crystal & space group & case & functional & isotropic ¹³C hyperfine coupling constant [MHz] & ¹³C anisotropic hyperfine parameter b (A∥ = a + 2b) [MHz] & net unpaired spin inside the atomic Voronoi polyhedron [electrons] \\
\hline
4H-SiC & P6_3mc & Ni-for-Si substitution, 4H polytype, charge -1, spin 3/2, on the hexagonal site of Si, about C3v symmetry, nucleus: C with 3 Si at 1.84 to 1.85 Å and 1 Ni at 1.99 Å, 1.99 Å from the atom with the most spin & PBEsol on HSE06 geometries & 14.6 & 5.59 & 0.215 \\